PET-MAD-S 1.6 (machine-learned potential) predicts that Cu$_{4}$YCa (space group F-43m) has a volume per atom of 16.9 Å3/atom.
hybrid DFT (HSE06) gives FeYKCl$_{6}$ (space group P312) (remark: doubtful: the run may have ended in a false, metastable or unconverged electronic or spin state) a calculated E$_{gap}$ of 1.21 eV.
DFT (r2SCAN) gives RbMg4Sb3 (space group P4/mmm) an E$_{form}$ of -0.62 eV/atom.
rMGGAC gives ordered Hf$_{0.25}$Zr$_{0.75}$Sb$_{0.5}$P$_{0.5}$ (space group P3m1) a DOS near E$_{F}$ (about ±0.2 eV) of 0.236 states/eV per atom.